Q: What does BEEF-vdW give for NiPd2Te2 in #72 (compare: mixture)?
A: The formation energy in BEEF-vdW is -0.282 eV per atom, the spread of the formation energy over BEEF-vdW's ensemble is 0.116 eV per atom, the spread of the energy above the mixture of its competing phases is 45 meV per atom and the share of the ensemble in which it lies below the mixture of its competing phases is 50 %.

Task: estimate the r²SCAN result for Cu9SbAs2S12 in #121.
Answer: volume 18.5 Å³/atom

Q: What does the study of adsorption in HSE06 (starting from r2SCAN's structures) give for Ag2HgGeTeS3(010) surface in #8?
A: The adsorption energy of CO by HSE06 is -0.24 eV.

Q: What does r²SCAN give for MgHgSi2As4 in #82?
A: The bulk modulus is 67 GPa.

Q: What does HSE06 give for Ag2GaAlO4 in #164?
A: The energy of formation is -1.65 eV/atom.

Q: What does r²SCAN give for Sr2Ni5Cu12 in #166?
A: The net moment is 0.05 μB/atom.

Task: estimate the r²SCAN result for Ti4N3 in R-3m.
Answer: elongation of the equilibrium shape 1.07, flatness of the equilibrium shape 1, share of the equilibrium shape on its main form of face 88 %, mean surface energy of the equilibrium shape 1.767 J/m², formation energy of a 5 nm particle -1.576 eV per atom and sphericity of the equilibrium shape 0.82

Task: estimate the r2SCANh result for Zn8Ti7GeN16 in P1.
Answer: calculated band gap with spin-orbit coupling 3.55 eV, density 5.06 g/cm³ and energy above competing phases 5 meV/atom

Task: estimate the r²SCAN result for Fe2Pt in #139.
Answer: energy of formation -0.19 eV/atom

Task: estimate the r²SCAN result for sillenite Bi12CoO20.
Answer: elongation of the equilibrium shape 1, flatness of the equilibrium shape 1, mean surface energy of the equilibrium shape 0.556 J/m², formation energy of a 5 nm particle -1.202 eV per atom and sphericity of the equilibrium shape 0.97

Task: estimate the RPBE result for the (100) surface of Pd5B2 in C2/c.
Answer: adsorption energy of H by RPBE 0.06 eV, adsorption energy of OH by RPBE -0.56 eV and adsorption energy of H less that of OH by RPBE 0.62 eV

Task: estimate the r²SCAN result for the (010) surface of Mn2Co3Ga in Cmmm.
Answer: work function 4.59 eV

Q: What does r2SCAN+rVV10 give for Ni6Al2B in Fm-3m?
A: The volume is 10.6 Å³/atom.

Q: What does r2SCAN+rVV10 give for BaNi2Sb2 in #12?
A: The density is 7.30 g/cm³, the energy above competing phases is -4 meV/atom, the cohesive energy is 4.14 eV/atom and the states at Fermi level is 0.63 per eV per atom.

Task: estimate the r²SCAN result for Fe7Ga in #229.
Answer: mean energy of a set of vacancies 1.70 eV

Q: What does r²SCAN give for a neutral N vacancy in CaRu2GeN in Cmcm?
A: The change of the net moment by a vacancy is 0.00 μB.

Task: estimate the the study of adsorption in HSE06+D4 (starting from r2SCAN's structures) result for rocksalt zirconium mononitride(100) surface in #225.
Answer: adsorption energy of H by HSE06+D4 -0.31 eV

Q: What does r²SCAN give for Mg2AlCr3S8 in R-3m?
A: The shear modulus is 37 GPa and the Young's modulus is 98 GPa.

Q: What does r2SCAN+rVV10 give for a Cu interstitial defect in Cd4TeSe3 in #215?
A: The volume that one added Cu atom takes up is 15.5 Å³ and the change of the cell's net moment with one Cu atom added is 0.00 μB.

Task: estimate the r²SCAN result for Ca5Ge3 in #140.
Answer: density 3.18 g/cm³, energy above competing phases 2 meV/atom, cohesive energy 3.49 eV/atom and states at Fermi level 0.21 per eV per atom
Experiment gives Ca5Ge3 (I4/mcm) a density of 3.16 g/cm³ (Cr5B3 type, single crystal, X-ray density).

Task: estimate the r²SCAN result for In28Ga3SbO48 in #2.
Answer: shear modulus 65 GPa and Young's modulus 173 GPa

Q: What does r²SCAN give for VMn3P4 in #6 (NM calculation)?
A: The energy of formation is -0.49 eV/atom.

Q: What does r²SCAN give for Zr4PdCu3(22-1) surface in #8?
A: The surface energy is 1.67 J/m2.

Task: estimate the r2SCAN+rVV10 result for Cd3In2Te6 in #146.
Answer: net moment 0.00 μB/atom

Q: What does B3LYP give for Au32TeS15 in #215?
A: The volume is 26.9 Å³/atom.

Q: What does r2SCAN+rVV10 give for PrIrI in #164?
A: The bulk modulus is 42 GPa.

Q: What does RPBE give for WAl(001) surface in #129 (remark: on (001), next to W)?
A: The energy of H2's fragments side by side in RPBE is 0.47 eV.

Task: estimate the HSE06 result for Na3Fe5O9 in #15.
Answer: calculated band gap 3.68 eV

Q: What does HSE06 give for Mg2CdSeS2 in #36?
A: The calculated least direct gap is 3.39 eV and the calculated band gap with spin-orbit coupling is 3.32 eV.

Task: estimate the r2SCAN+rVV10 result for CuAl31Bi16P16 in C2.
Answer: net moment 0.00 μB/atom

Task: estimate the r2SCAN+rVV10 result for a neutral Se vacancy in La3BiSe6 in Cmc21.
Answer: change of the net moment by a vacancy 0.00 μB

Task: estimate the r2SCAN+rVV10 result for Cu2InAlS4 in I-4.
Answer: energy of the cheapest swap of two unlike atoms 0.09 eV